DFT results

| crystal | system | functional | remark | result |
|---|---|---|---|---|
| CHC adsorbed on Ru(0001) precovered with 9.8 O per nm² | 1.02 nm² cell | r2SCAN+rVV10//rev-vdW-DF2 | the same calculation in rev-vdW-DF2 missed its lab check on clean surfaces | formation energy (against CH4(g) and H2(g)) 3.30 eV; change in adsorption energy from the clean surface (positive if weaker) 1.31 eV |
| Ti(NH)F₄(ads) on TiN(100) with N/Ti termination | - | optB88-vdW//rev-vdW-DF2 | the same calculation in rev-vdW-DF2 missed its lab check | formation energy (against Ti(s), HF(g), NH3(g) and H2(g)) -9.57 eV |